Calculated properties

hydroxylated α-cristobalite SiO2(101) (single silanols, 4.9 OH/nm²), reaction O-Si(SiCl3)Cl(OH)* + H2O → O-Si(SiCl3)(OH)2* + HCl (co-reactant's ligand exchange; following O-H* + Si2Cl6 → O-Si(SiCl3)Cl2* + HCl and then O-Si(SiCl3)Cl2* + H2O → O-Si(SiCl3)Cl(OH)* + HCl; the grafted Si is bonded to one O of the surface; SiCl3 = trichlorosilyl), cell area 1.63 nm²; transition-state theory on r2SCAN+rVV10 (remark: this method missed its lab check on barriers; a higher saddle may lie on the way; a lower path may exist); log10 of the rate of crossing the barrier in s⁻¹ (from the gas at 1 Torr, per free site, 100 °C) -3.5; log10 of the rate of crossing the barrier in s⁻¹ (from the gas at 1 Torr, per free site, 200 °C) -2.6; log10 of the rate of crossing the barrier in s⁻¹ (from the gas at 1 Torr, per free site, 300 °C) -2.0; log10 of the rate of crossing the barrier in s⁻¹ (from the gas at 1 Torr, per free site, 400 °C) -1.6; log10 of the rate constant of crossing the barrier in s⁻¹ (from the adsorbed state, 100 °C) -2.3; log10 of the rate constant of crossing the barrier in s⁻¹ (from the adsorbed state, 200 °C) 0.6